formula; space group; method; lowest optical phonon at the zone centre (negative if imaginary) [cm⁻¹]
ε-tantalum nitride; No. 189; optB88-vdW; 146.6